DFT results

* dissociative ionization of gaseous HNO3 into HONO + O⁺ + 2 e⁻ by electron impact, parent molecule: nitric acid: B2GP-PLYP-D3(BJ)//ωB97X-D3(BJ) (remark: this method's mean absolute error is over its lab check's limit) thermochemical threshold energy at 0 K 16.75 eV
* amorphous InGaZnO_x (In/Ga/Zn molar ratio 3/1/2), Zn atom (bonded to 4 O; 3.83 Å from the defect) at an O vacancy holding one H (charge +1; as H on metal; the missing O was bonded to 3 In and 1 Zn; nearest metals Zn at 1.8 Å, In at 2.1 Å, In at 2.5 Å, In at 2.6 Å and Zn at 3.6 Å): LAK on r²SCAN geometries (remark: such values missed their lab check; a learned potential made the glass) quadrupole coupling C_Q of ⁶⁷Zn 14.0 MHz
* interstitial H in amorphous In-Ga-Zn oxide (In:Ga:Zn = 1:1:4): hybrid DFT (HSE06) (remark: a learned potential made the glass; not checked against measurements; the RPA puts such levels lower in energy) standard deviation over sites of the transition level (+1/-1, counting only the hydride at -1) 0.16 eV
* bare, unpassivated (0001) surface of the α polymorph of Al2O3, N atom (bonded to 2 C and Si, and to Al of the surface; one of 2 alike) of intact adsorbed SiMe2(NMe2)2, coverage 0.73 per nm²: PBEsol ΔSCF on r²SCAN+rVV10 geometries (remark: not checked against measurements; at best metastable, as a reacted form is lower) core-level N 1s binding-energy shift (relative to N bonded to 2 C and Si in gaseous SiMe2(NMe2)2) 1.59 eV
* amorphous HfF4, ligand transfer F* + SiCl4 → Cl* + SiFCl3, which hands Cl to a top Hf atom (originally bonded to 6 F), 1.39 nm² cell: ωB97M-V//r²SCAN+rVV10 (remark: r2SCAN+rVV10 missed its lab check on barriers; one site of one small amorphous model) activation barrier (from the adsorbed state) 0.66 eV, transition-state energy (relative to the separated reactants) 0.13 eV, reverse barrier (from the adsorbed products) 0.96 eV, overall barrier (largest rise from any state to a later one, desorption included) 0.66 eV
* gas-phase reaction Sc(NMe2)3 + NH3 → Sc(NH2)(NMe2)2 + HNMe2: transition-state theory on r²SCAN-D4//PBE0-D3(BJ) (remark: not checked against measurements; the saddle lies below the separated products; the reactants first form a complex; the barrier from the reactants' complex may be much higher; at the collision or kT/h limit) log10 of the rate per molecule in s⁻¹ under 100 Pa of the co-reactant (400 °C) 6.9
* low quartz (SiO2), Zr(Si), charge -1, spin 1/2, about C2 symmetry, nucleus: Zr with 4 O at 2.00 to 2.02 Å, part of the defect and with the most spin: hybrid DFT (HSE06) (remark: hardly checked against measurements for such a metal; a lower, rearranged state exists; much of the isotropic part may be the PAW potential's error; the isotropic part is numerically unsure by about 3 MHz; the orbital term is left out, and may be large; the isotropic part lacks core polarization) isotropic ⁹¹Zr hyperfine coupling a -291 MHz
* trivalent silicon defect (neighbors: 2 Ge + 1 O) near the interface of Si-lattice-matched strained Si0.75Ge0.25(001) with a HfO2-on-SiO2 dielectric, 0.4 Å into the Si0.75Ge0.25 from interface 4, the lower (001) face of Si0.75Ge0.25 against SiO2, total charge 0, reaction: among the atoms of Si-H + HCl, a step that breaks Si-H, O-H and Hf-Cl and forms Si-Cl and H-H: RPBE (remark: one path at one site in one model; a more direct path may be much lower; not checked against measurements) energy of the transition state relative to the neutral passivated site alone and HCl in the gas 1.12 eV
* Mo3Al (Pm-3n, no. 223), O(i), most stable site, O taken from O2 gas: RPBE on rescaled r²SCAN geometries (remark: not checked against measurements) solution energy (without zero-point energy) 0.37 eV, solution energy (with zero-point energy from r2SCAN) 0.43 eV
* adsorbed SOCl2 on the hydroxylated (-111) surface of monoclinic ZrO2, with 4.5 bridging OH groups per nm², coverage 0.75 per nm², intact: r²SCAN+rVV10 (remark: at best metastable, as a reacted form is lower in r2SCAN+rVV10) deformation energy of the surface 0.12 eV, deformation energy of the adsorbate 0.09 eV, interaction energy of the deformed adsorbate and surface -1.18 eV, nonlocal dispersion term of the adsorption energy -0.36 eV, zero-point energy change on adsorption 0.03 eV, highest harmonic wavenumber of the adsorbate 1158 cm-1
* gaseous SF2Cl, name: chlorodifluorosulfur: PBE0-D3(BJ)//ωB97X-D3(BJ) adiabatic ionization energy 8.23 eV
* amorphous SiO2 with one OH group per six Si atoms (Si36O75H6 model), reaction Si-O + HCl → Si-Cl + H-O of one molecule with one Si-O bond, at one 1.59 Å bond picked as typical, with the attacked Si bonded to 4 O, and the leaving O to 2 Si at an angle of 172° to the bond, in the product: r²SCAN+rVV10 (remark: the glass is a bond-switching model; the attacked bond doesn't fully break) distance from the attacked Si to the leaving O 1.82 Å, distance from the attacked Si to the molecule's Cl 2.22 Å, distance from the molecule's Cl to the transferred H 3.63 Å, distance from the leaving O to the transferred H 0.98 Å
* antipolar orthorhombic (Pbca) Hf0.5Zr0.5O2 with Ga on 6.25% of the cation sites and compensating vacancies on 1.56% of the O sites, clamped to the polar phase's (111) plane at -1% biaxial strain, in its own lowest orientation, one quasi-random Hf15Zr15Ga2O63 cell: r²SCAN+rVV10 effective coordination number of Ga 5.4, mean bond length of Ga 2.006 Å, effective coordination number of Hf 6.8, mean bond length of Hf 2.126 Å, effective coordination number of Zr 6.7, mean bond length of Zr 2.135 Å
* H-transfer step from adsorbed CHCHCHCHC to the Co(0001) surface, CHCHCHCHC* → CHCHCCHC* + H*: rev-vdW-DF2 (remark: not checked against measurements) reaction energy (each species adsorbed separately) 0.07 eV
* 3C-SiC (F-43m), Li on C's site, charge +3, Li relaxed off the site, like an interstitial beside a vacancy: DFT (PBEsol) (remark: from a small supercell, whose images affect the defect strongly) distance from Li to C (the 3 nearest C among the neighbors of Li and of its starting site) 1.94 Å, stretching force constant between Li and C (the 3 nearest C among the neighbors of Li and of its starting site) 4.5 eV/Å², distance from Li to Si (the 3 nearest Si among the neighbors of Li and of its starting site) 2.30 Å, stretching force constant between Li and Si (the 3 nearest Si among the neighbors of Li and of its starting site) 4.4 eV/Å², distance from Li to Si (the 4th to 6th nearest Si among the neighbors of Li and of its starting site) 2.35 Å, stretching force constant between Li and Si (the 4th to 6th nearest Si among the neighbors of Li and of its starting site) 3.5 eV/Å²
* splitting of the Ge–H bond in Ge(GeH3)2(OH)–H (a cluster mimicking Ge) by molecular water under aqueous conditions, 3 further explicit waters, in pure water, direct path with no adduct: ωB97M-V/SMD//B3LYP-D4 (remark: this method missed its lab check; the change with temperature is unreliable; ωB97M-V's barriers for Ge and SiGe are far above those from measured etch rates) Gibbs energy barrier at 80 °C (largest rise from the reactants or any minimum reached first) 170.3 kJ/mol, log10 of the Eyring rate per bond in s⁻¹ (80 °C, in pure water) -12.3, Gibbs energy barrier at 160 °C (largest rise from the reactants or any minimum reached first) 184.2 kJ/mol, log10 of the Eyring rate per bond in s⁻¹ (160 °C, in pure water) -9.3
* HI/Rh(111): optB88-vdW//rev-vdW-DF2 (remark: the same calculation in rev-vdW-DF2 missed its lab check; some starts fell apart, so it may be short-lived) adsorption energy (negative if bound) -0.77 eV
* Si2ON2 (Cmc21, no. 36), P(O): hybrid DFT (HSE06) (remark: a charge may not be stable; the host's gap may be too narrow; not checked against measurements) transition level above valence band (+2/+1) 0.54 eV, transition level below conduction band (+2/+1) 6.06 eV
* dissociation of BCl3(AsH3) into BCl2(AsH3) and Cl in the gas phase: ωB97M-V//ωB97X-D3(BJ) (remark: not checked against measurements) bond dissociation energy at 0 K 4.71 eV
* hydroxylated rutile SnO2(110), with 4.7 terminal OH and 4.7 bridging OH per nm², reaction O-H* + MoO2Cl2 → O-MoO2Cl* + HCl (first ligand exchange), 1.29 nm² cell: transition-state theory on HSE06-D3(BJ)//r²SCAN+rVV10 (remark: r2SCAN+rVV10 missed its lab check on barriers; sensitive to the slab's thickness) log10 of the rate of crossing the barrier in s⁻¹ (from the gas at 1 Torr, per free site, 300 °C) 4.2, log10 of the rate of crossing the barrier in s⁻¹ (from the gas at 1 Torr, per free site, 400 °C) 3.7, log10 of the rate constant of crossing the barrier in s⁻¹ (from the adsorbed state, 100 °C) 4.6, log10 of the rate constant of crossing the barrier in s⁻¹ (from the adsorbed state, 200 °C) 6.5, log10 of the rate constant of crossing the barrier in s⁻¹ (from the adsorbed state, 300 °C) 7.7, log10 of the rate constant of crossing the barrier in s⁻¹ (from the adsorbed state, 400 °C) 8.6
* wurtzite-type Al0.83Sc0.17N with charge-balanced vacancy concentrations of 4.17% on the cation sublattice and 4.17% on the N sublattice, stress-free, one quasi-random Al38Sc8N46 cell, uniform polarization reversal through the layered hexagonal structure: DFT (PBEsol) spontaneous polarization (half the charge switched along c) 101.7 μC/cm²
* clean TiSi2(001) with the C54 structure, reaction Hf(OiPr)4 → Hf(OiPr)3* + OiPr* (with further changes of bonds; Hf(OiPr)4 = tetraisopropoxohafnium), 1.57 nm² cell, gas at 10 Pa: transition-state theory on r²SCAN+rVV10 (remark: this method missed its lab check on sticking probabilities; a higher saddle may lie on the way; a lower path may exist; includes a rearrangement of the surface; other bonds change too; the product can fall back, so it assumes a further step that takes 1 s; the slab has a lower form) log10 of the net rate per site in s⁻¹, ignoring competing reactions (150 °C) -2.8, log10 of the net rate per site in s⁻¹, ignoring competing reactions (250 °C) -2.1, log10 of the net rate per site in s⁻¹, ignoring competing reactions (350 °C) -1.6, log10 of the net rate per site in s⁻¹, ignoring competing reactions (450 °C) -1.3
* polar orthorhombic (Pca21) ZrO2 with Gd on 3.12% of the cation sites and Ta on 3.12% of the cation sites, stress-free, one quasi-random Zr30GdTaO64 cell: DFT (LDA) (remark: not checked against measurements) Hill bulk modulus 221 GPa, Hill shear modulus 108 GPa
* Si, H(i), net spin 0 μB at charge +1 and 1 μB at charge 0: hybrid DFT (HSE06) (remark: one charge is never the lowest (negative U); such energies were too low in their lab check) vertical emission energy if radiative (electron capture at charge +1) 0.15 eV, vertical photoionization energy (electron release from charge 0) 0.24 eV, vertical emission energy if radiative (hole capture at charge 0) 0.90 eV, vertical photoionization energy (hole release from charge +1) 0.99 eV